First-principles data

1. CaAl2O4 (P21/m), Hg substituting for Al (site 2 of 2), 1 in 16: HSE06 (remark: doubtful: two programs disagree under PBEsol) substitution energy E_sub 11.32 eV